Computed values

SnS-type Janus monolayer PbGeSe₂ having Ge–Se atoms on the top face and Pb–Se atoms on the bottom face, with the polar displacement turned along the zigzag axis, on the polar form's lattice / DFT (r2SCAN) (remark: not checked against measurements) / total energy minus that of the polar form 194.00 meV per 4-atom cell
single-layer SnS-type Si₂STe with upper Si/S and lower Si/Te atoms, with the ferroelectric distortion removed, ferroelectric-phase lattice kept / DFT-LDA (remark: not checked against measurements; the gap closes away from the polar form, so it's sensitive to the k-mesh; the gap closes, so it's sensitive to the k-mesh) / total energy minus that of the polar form 194.72 meV per 4-atom cell
an SnS-type monolayer of SiSe, in a form with the cell's two metals shifted opposite ways, on the polar form's lattice / r2SCAN+rVV10 (remark: not checked against measurements; the gap closes away from the polar form, so it's sensitive to the k-mesh; the gap closes, so it's sensitive to the k-mesh) / total energy minus that of the polar form 326.13 meV per 4-atom cell
SnS-type single-layer SiGeSeTe (top sublayer Si + Te, bottom sublayer Ge + Se), with the polar displacement turned along the zigzag axis, on the polar form's lattice / r2SCAN+rVV10 (remark: not checked against measurements; the gap closes away from the polar form, so it's sensitive to the k-mesh) / total energy minus that of the polar form 186.27 meV per 4-atom cell
SnS-structured monolayer SiS, zero polar displacement, variable-cell relaxed / DFT (r2SCAN) (remark: not checked against measurements; the gap closes away from the polar form, so it's sensitive to the k-mesh; the gap closes, so it's sensitive to the k-mesh) / total energy minus that of the polar form 581.74 meV per 4-atom cell
SnS-type Janus monolayer SiGeS₂ having Si–S atoms on the top face and Ge–S atoms on the bottom face, with the off-centring along the diagonal, lattice relaxed independently / DFT-LDA (remark: not checked against measurements; the gap closes away from the polar form, so it's sensitive to the k-mesh) / total energy minus that of the polar form 54.98 meV per 4-atom cell
SnS-structured monolayer GeSe, at -2% biaxial strain, in a form that is relaxed from a start with the two planes slid opposite ways, and the metals close together between the chalcogens, on the polar form's lattice / DFT (PBEsol) (remark: not checked against measurements) / total energy minus that of the polar form 89.73 meV per 4-atom cell
an SnS-type monolayer of SnSe, at +2% biaxial strain, in a form that is relaxed from a start with the two planes slid opposite ways, and the metals close together between the chalcogens, on the polar form's lattice / DFT (PBEsol) (remark: not checked against measurements) / total energy minus that of the polar form 310.20 meV per 4-atom cell
single-layer SnS-type Ge₂STe with upper Ge/S and lower Ge/Te atoms, zero polar displacement, variable-cell relaxed / DFT-LDA (remark: not checked against measurements; the gap closes away from the polar form, so it's sensitive to the k-mesh) / total energy minus that of the polar form 90.12 meV per 4-atom cell
SnS-type single-layer SnSiSSe (top sublayer Si + S, bottom sublayer Sn + Se), lowest-energy structure from a 2×2 supercell search, polar-phase lattice, space group P1 / r2SCAN+rVV10 (remark: not checked against measurements; the gap closes away from the polar form, so it's sensitive to the k-mesh; only roughly relaxed, and may have returned to the polar or another known form) / total energy minus that of the polar form -214.00 meV per 4-atom cell
SnS-type single-layer PbSnSeTe (top sublayer Sn + Se, bottom sublayer Pb + Te), with the ferroelectric distortion removed, ferroelectric-phase lattice kept / HSE06 on r2SCAN+rVV10 geometries (remark: not checked against measurements) / total energy minus that of the polar form 121.60 meV per 4-atom cell
SnS-type Janus monolayer PbSnS₂ having Sn–S atoms on the top face and Pb–S atoms on the bottom face, with the off-centring along the diagonal, lattice relaxed independently / DFT (r2SCAN) (remark: not checked against measurements) / total energy minus that of the polar form 12.64 meV per 4-atom cell
SnS-structured monolayer SnTe, at +4% strain along the armchair axis with the other axis held, in a form that is relaxed from a start with the two planes slid opposite ways, and the metals close together between the chalcogens, on the polar form's lattice / r2SCAN+rVV10 (remark: not checked against measurements) / total energy minus that of the polar form 94.90 meV per 4-atom cell
SnS-type Janus monolayer SiGeTe₂ having Si–Te atoms on the top face and Ge–Te atoms on the bottom face, in a form that is relaxed from a start with the two planes slid opposite ways, and the metals close together between the chalcogens, on the polar form's lattice / DFT (PBEsol) (remark: not checked against measurements; the gap closes, so it's sensitive to the k-mesh) / total energy minus that of the polar form -139.73 meV per 4-atom cell